Computed values

| Crystal | Space group | Case | Method | Remark | Result |
|---|---|---|---|---|---|
| rubidium hydrogen sulphate (RbHSO4) | Pc | F_O center, on the 2a site, fractional coordinates 0.84, 0.49, 0.94 | DFT-HSE06 | - | ε(-1/+1) − E_v 3.65 eV; E_c − ε(-1/+1) 3.72 eV |
| Bi2MgO6 | P42/mnm | Bi vacancy | r2SCAN with HSE06 band edges | further charges may be stable | ε(+2/+3) − E_v 0.00 eV; E_c − ε(+2/+3) 1.04 eV |
| wurtzite AlN | P63mc | Ca on Al's site next to a vacancy of Al | PBE0 | Ca_Al–v_Al(+2) can rearrange into a lower defect; the host may rearrange around Ca_Al–v_Al(+2); Ca_Al–v_Al(+1) can rearrange into a lower defect; the host may rearrange around Ca_Al–v_Al(+1); Ca_Al–v_Al can rearrange into a lower defect | ε(+1/+2) − E_v 1.07 eV |
| majindeite (Mg2Mo3O8) | - | H_i center | DD-RSH-CAM | - | ε(0/+1) − E_v 1.95 eV; E_c − ε(0/+1) 1.69 eV; ε(-1/0) − E_v 3.34 eV; E_c − ε(-1/0) 0.30 eV |
| Lu3AlO6 | Cmc21 | H_i center | DFT-HSE06 | - | ε(-1/+1) − E_v 3.45 eV; E_c − ε(-1/+1) 2.34 eV |
| Ag2Zn3F8 | C2/m | H_i center | DD-RSH-CAM | - | ε(-1/+1) − E_v 5.64 eV; E_c − ε(-1/+1) 1.37 eV |
| Cd2ZnSe2S | Cmc21 | N_Se center | DD-RSH-CAM | further charges may be stable | ε(-1/0) − E_v 0.75 eV; E_c − ε(-1/0) 1.84 eV |
| CuInZrSe3 | Cmcm | Cu_Zr center | DFT-HSE06 | further charges may be stable | ε(-1/0) − E_v 0.00 eV; E_c − ε(-1/0) 0.79 eV; ε(-2/-1) − E_v 0.00 eV; E_c − ε(-2/-1) 0.79 eV; ε(-3/-2) − E_v 0.00 eV; E_c − ε(-3/-2) 0.79 eV |